First-principles data

| compound | system | theory | remark | result |
|---|---|---|---|---|
| Ca/Ta co-doped zinc-blende AlN (16.7% Ca and 8.33% Ta, as fractions of cation sites) | stress-free, one quasi-random Al36Ca8Ta4N48 cell | r2SCAN+rVV10 | not checked against measurements | energy above the wurtzite phase 116.2 meV per formula unit |
| initially clean wurtzite ZnO(10-10) surface after adsorption of 0.7 HBr molecules per nm² | 1.34 nm² cell | r2SCAN+rVV10 | from a provisional projection | mean H-O ICOHP for added H bonded to 1 O -9.30 eV; mean ICOBI per H–O bond, added H with 1 O neighbors 0.79 |
| non-crystalline In–Ga–Zn oxide with [In]:[Ga]:[Zn] = 2:1:1 | O atom (neighbours Zn at 1.89 Å (which has 5 O), Zn at 2.06 Å (5 O), In at 2.14 Å (5 O), In at 2.47 Å (5 O); 2.85 Å from the defect) at interstitial H (charge -1; as H on metal; nearest metals In at 1.8 Å, In at 1.9 Å, Ga at 2.8 Å, In at 3.4 Å and Ga at 3.5 Å) | LAK ΔSCF on r2SCAN geometries | not checked against measurements; a learned potential made the glass; usually not the lowest form at this charge; without the cell's charged background, about 0.2 eV higher per unit of positive charge | O 1s core-level shift (CLS) from the mean O binding energy in the pristine film -0.93 eV |
| gaseous AlF2(NH2) | name: amidodifluoroaluminium | binary-encounter-Bethe (BEB) theory on Hartree-Fock orbitals with an ωB97M-V threshold | not checked against measurements | total electron ionization cross section at 100 eV 6.41 Å²; total electron ionization cross section at 200 eV 5.60 Å²; total electron ionization cross section at 500 eV 3.55 Å²; total electron ionization cross section at 1000 eV 2.22 Å² |
| non-crystalline In–Ga–Zn oxide with [In]:[Ga]:[Zn] = 1:3:6 | O atom (bonded to 1 In, 1 Ga and 2 Zn; 2.76 Å from the defect) at an O vacancy holding one H (charge +1; as H on metal; the missing O was bonded to 1 In, 1 Ga and 2 Zn; nearest metals Ga at 1.9 Å, Zn at 2.0 Å, Zn at 2.4 Å, In at 2.8 Å and Zn at 3.6 Å) | LAK on r2SCAN geometries | such values missed their lab check; a learned potential made the glass | C_Q (e²qQ/h) of ¹⁷O -2.28 MHz |
| non-crystalline In–Ga–Zn oxide with [In]:[Ga]:[Zn] = 5:1:6 | In atom (bonded to 5 O; 3.15 Å from the defect) at interstitial H (charge -1; as a hydroxyl; nearest metals Zn at 2.4 Å, Zn at 2.5 Å, In at 2.6 Å, In at 2.6 Å and In at 3.1 Å) | HSE06 on r2SCAN geometries | such values missed their lab check, which had only other elements; a learned potential made the glass; it may ionize in a larger cell; metals trap two of the electrons, and in HSE06 such forms are almost never as stable as charge +1; includes a lasting rearrangement of the glass; the sign means little, as η is near 1 | QCC C_Q for In-115 -138 MHz |
| c-In2O3 | vacancy on the In sublattice, charge 0, spin 1/2, on the In site with 6 O at a mean 2.19 Å, about C2 symmetry, nucleus: In with 5 O at 2.09 to 2.19 Å, 2.51 Å from the atom with the most spin, mean of 2 alike | hybrid DFT (HSE06) | - | NQCC of ¹¹⁵In 294 MHz; quadrupolar asymmetry parameter η_Q 0.21; atomic spin population (Voronoi partitioning) -0.001 electrons; N_s↑ − N_s↓ in the atom's PAW sphere -0.001 electrons; p-orbital spin population in the atom's PAW sphere -0.001 electrons; atomic d spin population ρ_d (PAW sphere) 0.001 electrons |
| gas-phase dissociation Co(MeCp)(CO)2 → Co(CO)2 + MeCp | - | ωB97M-V//ωB97X-D3(BJ) | not checked against measurements | bond dissociation energy (BDE) at 0 K 3.31 eV |